Calculated properties

PBEsol on HSE06 geometries gives a zinc dopant on a silicon site (ZnSi) in beta-Si3N4 (charge state -1, total spin 1/2, point group approx. Cs) an integrated spin density summed over all N sites of 0.96 electrons, an integrated spin density summed over all Si sites of 0.02 electrons and an integrated spin density summed over all Zn sites of 0.02 electrons.